First-principles data

| crystal | symmetry | case | functional | remark | mh* (harmonic average over directions) [m_e] |
|---|---|---|---|---|---|
| orthorhombic Ti2SnPb3O9 | Cmmm, No. 65 | - | GGA-PBEsol | doubtful | 0.488 |
| BN | F-43m | at 3 GPa | revPBE | - | 0.525 |